Within ωB97X-D3(BJ), gaseous AlH2(OH)⁻ (doublet, anion of: dihydrido(hydroxo)aluminium) (remark: the ion is at best metastable) is found to have a shortest centre–ligand Al–H bond distance of 1.629 Å, a longest Al(center)–H(ligand) distance of 1.641 Å, an interatomic distance d(Al-O) of 1.780 Å, a H-Al-H bond angle of 112 degrees, a smallest H–Al–O bond angle of 109 degrees and a maximum H–Al–O valence angle of 112 degrees.
gaseous AlH2Cl⁺ (doublet, cation of: chlorodihydridoaluminium) was studied in ωB97X-D3(BJ), where its shortest centre–ligand Al–H bond distance equals 1.549 Å, its longest Al(center)–H(ligand) distance equals 2.069 Å, its interatomic distance d(Al-Cl) equals 2.011 Å, its smallest Cl–Al–H bond angle equals 93 degrees, its maximum Cl–Al–H valence angle equals 164 degrees and its H-Al-H bond angle equals 102 degrees.
Within ωB97X-D3(BJ), gaseous AlH3(thf)⁺ (doublet, cation of: trihydrido(tetrahydrofuran)aluminium) is found to have a shortest centre–ligand Al–H bond distance of 1.553 Å, a longest Al(center)–H(ligand) distance of 1.675 Å, an interatomic distance d(Al-O) of 1.814 Å, a minimum H-Al-H angle of 56 degrees, a largest H–Al–H bond angle of 132 degrees and a smallest H–Al–O bond angle of 106 degrees.
Within ωB97X-D3(BJ), gaseous AlH(NEtMe2)⁻ (doublet, in loosely held pieces, anion of: (ethyldimethylamine)hydridoaluminium) (remark: more diffuse functions might bind the anion more; the ion is at best metastable) is found to have a shortest Al–H distance of 1.697 Å and an interatomic distance d(Al-N) of 4.373 Å.